Computed values

Pd5RhBa12 [C2/m]; r²SCAN+rVV10; Ba 5d partial density of states at the Fermi level per eV per Ba atom: 0.34; Rh 4d partial density of states at the Fermi level per eV per Rh atom: 0.065; Pd 4d partial density of states at the Fermi level per eV per Pd atom: 0.021
NpHgTl2Br8 [P2/m]; r²SCAN+rVV10; site-projected magnetic moment of Np: 2.97 Bohr magnetons
Ba3Pt4In2Ga2 [P-3m1]; r2SCAN; resistivity–mean free path product along the worst axis: 32.4 ×10⁻¹⁶ Ω m²
InZnCuPd [F-43m]; r2SCAN; interband part of Im ε(ω) at a photon energy of 3 eV: 11; interband part of Im ε(ω) at a photon energy of 5 eV: 5.6
LaGeTe3 [P21/c]; r²SCAN+rVV10; mean atomic volume: 33 Å³/atom
Al5Cu2 [C2/c]; r2SCAN; resistivity–mean free path product along the worst axis: 21.3 ×10⁻¹⁶ Ω m²
Ga3ZnTi2 [Cmmm]; r2SCAN; lightness in the CIE L*a*b* color space: 75; CIE a*: 1; colour coordinate b*: -1; CIE 1976 a,b chroma: 1
yttrium fluoride (YF3) [P-3c1]; r2SCAN; B/G: 2.34; longitudinal sound velocity: 6.39 km/s; transverse elastic wave velocity vt: 3.33 km/s; mean sound speed: 3.73 km/s; Debye temperature TD: 492 K; κph,min: 1.4 W/(m·K)